1. Sc2TiB6 (P6/mmm): HSE06 mean density of states in a window of roughly ±0.2 eV centred on E_F 0.214 states/eV per atom
2. Ta3Cr (P4/mmm), biaxially strained by -1% in the (100) plane: HSE06 calculated E_gap 0.00 eV
3. Ca2Cd3Se4Te (Cm): HSE06 calculated E_gap 1.39 eV
4. Y2PdAg (P4/mmm), +2% biaxial strain in (110), no Poisson relaxation: HSE06 calculated E_gap 0.00 eV
5. BAl4Sb5 (I-4): LDA calculated E_gap 0.95 eV
6. RbTcF6 (Fm-3m), biaxially strained by +2% in the (110) plane: WC (remark: doubtful: the average over energy may be far from the value at the Fermi level itself, and can even change the other way) mean density of states in a window of roughly ±0.2 eV centred on E_F 2.087 states/eV per atom
7. Zn2HgSTe2 (Imm2): HSE06 calculated lowest direct band-gap energy E_dir 1.080 eV
8. CrCu3Te3Se (R3m): HISS mean density of states in a window of roughly ±0.4 eV centred on E_F 0.358 states/eV per atom, spin polarisation near the Fermi level 35.90 %, maximum atom-resolved spin moment 3.198 μB, ΔH_mix relative to CrCu3Se4 (P-43m) and CrCu3Te4 (P-43m) 1.66 meV per atom
9. Ir7Al (Fm-3m): PBEsol (remark: without LO-TO splitting) top zone-centre optical mode 269 cm⁻¹
10. AgCdHgGaTe4 (I-4): r2SCAN orientationally averaged effective hole mass (harmonic average) 0.153 mₑ, ω_max(Γ) of the simulation cell 192.9 cm⁻¹, ΔH_mix relative to AgCd2GaTe4 (I-42m) and AgHg2GaTe4 (I-42m) 1.055 meV per atom
11. SNF (P-421c), under 4 GPa: PET-MAD-S 1.6+D3(BJ) (machine-learned potential) (remark: without LO-TO splitting) top zone-centre optical mode 1170 cm⁻¹
12. ZrNbW2N4 (Pmm2): SCAN calculated E_gap 0.00 eV
13. TiSi3C4 (P-4m2), at 4 GPa: GFN1-xTB (tight binding) V/N 11.1 Å³ per atom
14. A15 V3Ir, +1.5% shear, axes [001] and [110]: r2SCAN average nearest-neighbor distance 2.445 Å, shortest Ir nearest-neighbour distance 2.648 Å, longest Ir–X distance (X = first-shell neighbor) 2.670 Å
15. Sc4TiO8 (C2/m): rigid-ion Morse (force field) (remark: doubtful: it relaxed to a cell whose proportions differ from the given one's by over 8%) V/N 13.3 Å³ per atom
16. BaYCuSe3 (Cmcm), biaxially strained by -1% in the (001) plane: r2SCAN wavenumber of the lowest-lying optical phonon at the Brillouin zone centre (negative if imaginary) 50.48 cm⁻¹, orientationally averaged electronic relative permittivity ε_r,∞ 6.757, long-wavelength index of refraction (isotropic average) 2.599